Simulation summary

Compound	Space group	Case	Functional	Remark	Result
intermetallic Cd3In	Pm-3m	-	r2SCAN	not checked against measurements; the lattice has imaginary phonons at 295 K in one or more functionals	share of the projected density of states at the Fermi level (Cd s orbitals) 29 %; share of the projected density of states at the Fermi level (Cd p orbitals) 25 %; share of the projected density of states at the Fermi level (Cd d orbitals) 2 %; share of the projected density of states at the Fermi level (In s orbitals) 6 %; share of the projected density of states at the Fermi level (In p orbitals) 38 %
C	Fd-3m	interstitial Mo	r2SCAN	the spin is unsure; a lower state may be missing	unpaired electrons (charge +1) 1; unpaired electrons (charge 0) 0.0; unpaired electrons (charge -1) 1; local moment on the Mo atom (charge +1, in its PAW sphere) 0.43 μB; local moment on the Mo atom (charge -1, in its PAW sphere) 0.43 μB
reaction CH3C(CH2)CH2* → tmm* + H* on Mo/N-terminated β-Mo2N(001)	-	tmm: trimethylenemethane	harmonic transition-state theory on rev-vdW-DF2	this method missed its lab check on barriers	log10 of the forward rate constant in s⁻¹ (200 °C) 11.2; log10 of the forward rate constant in s⁻¹ (300 °C) 11.5; log10 of the forward rate constant in s⁻¹ (400 °C) 11.6
Cl-doped amorphous In-Ga-O (one Cl_O, In:Ga = 1:1)	-	O position with first-shell Ga at 1.84, 1.86 Å and In at 2.08 Å in the undefected host, EF at the CB minimum, (1/2)Cl2 and (1/2)O2 as energy references	HISS	a learned potential made the glass; not checked against measurements; one site in one model; the ion has left its site, so it's more like an interstitial near a neutral vacancy	formation energy (charge -1) 3.89 eV
the gas-phase ion-pair formation e⁻ + SnH(vinyl) → Sn(vinyl)⁺ + H⁻ + e⁻	-	-	PBE0-D3(BJ)//ωB97X-D3(BJ)	not checked against measurements	thermochemical threshold energy at 0 K 8.67 eV
amorphous In-Ga-Zn-O (In:Ga:Zn = 1:1:2)	-	Zn atom (bonded to 4 O; to 5 O without the defect; 2.35 Å from the defect) at an O vacancy (charge 0; the missing O was bonded to 1 In, 1 Ga and 2 Zn; nearest metals Ga at 1.7 Å, Zn at 1.7 Å, In at 1.8 Å, Zn at 2.3 Å and In at 3.4 Å)	r2SCAN	such values missed their lab check; a learned potential made the glass	quadrupole coupling C_Q of ⁶⁷Zn 28.1 MHz; field-gradient asymmetry η 0.37
TiN	Fm-3m	in biaxial tension in (110), equal strains in the plane, free along its normal	r2SCAN	not checked against measurements; run without spin, though a magnetic state lies lower at the highest stress; in r2SCAN an instability sets in before the peak	ideal biaxial strength (first peak of the true stress) 61.2 GPa; engineering biaxial strain at the peak stress 24 %; ratio of the ideal strength to the biaxial modulus 0.097
CHCC* → CH* + C2* on the Si-terminated C49-TiSi2(021) surface (a < c < b)	-	-	harmonic transition-state theory on rev-vdW-DF2	this method missed its lab check on barriers	log10 of the forward rate constant in s⁻¹ (200 °C) -2.3; log10 of the forward rate constant in s⁻¹ (300 °C) 0.4; log10 of the forward rate constant in s⁻¹ (400 °C) 2.2; log10 of the backward rate constant in s⁻¹ (300 °C, per site at unit coverages) 1.4
bixbyite Y2O3	-	vacancy–silicon defect pair (V(Y)–Si(Y)), in the lowest-energy configuration along its migration path	PBEsol	a rival form or path lies close; not checked against measurements	lowest principal value of the elastic dipole (positive if it expands the crystal) (charge -2, Fermi level at the valence band top) -11.6 eV; middle principal value of the elastic dipole (positive if it expands the crystal) (charge -2, Fermi level at the valence band top) 2.0 eV; highest principal value of the elastic dipole (positive if it expands the crystal) (charge -2, Fermi level at the valence band top) 14.6 eV
hydroxylated monoclinic HfO2(-111), with 2.3 terminal OH, 2.3 bridging OH and 2.3 H2O per nm²	-	etch step *Hf + *OH + HF(g) + HF(g) → *Hf-F + HF(g) + H2O(g) (HF turning OH into H2O, with a second HF as the proton's relay), 1.31 nm² cell	r2SCAN+rVV10	-	length of the new Hf-F bond in the product 1.99 Å
an isolated pair of neutral C and Sn atoms	-	lowest electronic state found, relative to the separate atoms	scalar-relativistic ωB97M-V	not checked against measurements	interaction energy (1.6 Å apart) 0.043 eV; interaction energy (1.8 Å apart) -2.426 eV
zinc indium gallium oxide (ZnInGaO4)	R3m	cerium atom occupying a zinc lattice site (Ce(Zn))	DD-RSH-CAM	not checked against measurements	zero phonon line (hole capture at charge +1) 3.34 eV; relaxation energy (hole capture at charge +1) 1.31 eV; mean phonon energy (hole capture at charge +1) 72 meV; lower bound on the Huang Rhys factor (hole capture at charge +1) 18.3; classical barrier to nonradiative capture (hole capture at charge +1) 0.79 eV; emission peak if radiative (hole capture at charge +1) 2.03 eV
cyclo[CH(O)CHCHCHCH]* → cyclo[CCHCH(O)CHCH]* + H* on W(110)	-	-	optB88-vdW//rev-vdW-DF2	the same calculation in rev-vdW-DF2 missed its lab check	activation barrier from the adsorbed reactant 0.86 eV
gas-phase dissociative ionization e⁻ + MgMe(OH) → MgMe⁺ + OH + 2 e⁻	-	-	B2GP-PLYP-D3(BJ)//ωB97X-D3(BJ)	not checked against measurements	thermochemical threshold energy at 0 K 11.31 eV
amorphous In-Ga-Zn oxide (In:Ga:Zn = 10:1:1)	-	O atom (bonded to 4 In; 2.66 Å from the defect) (the higher in coupling of 2 such) at an O vacancy holding one H (charge -1; as H on metal; the missing O was bonded to 4 In; nearest metals In at 1.7 Å, In at 1.9 Å, In at 2.2 Å, In at 3.1 Å and In at 3.7 Å)	HSE06 on r2SCAN geometries	such values missed their lab check; a learned potential made the glass; it may ionize in a larger cell; metals trap two of the electrons, and in HSE06 such forms are almost never as stable as charge +1	quadrupole coupling C_Q of ¹⁷O 2.74 MHz
gas-phase reaction Ta(OMe)5 → Ta(OMe)4 + OMe	-	-	ωB97M-V//PBE0-D3(BJ)	not checked against measurements	bond dissociation enthalpy at 298 K 421.5 kJ/mol; Gibbs energy of reaction at 298 K and 1 bar 365 kJ/mol; Gibbs energy of reaction at 500 K and 1 bar 327 kJ/mol; Gibbs energy of reaction at 700 K and 1 bar 291 kJ/mol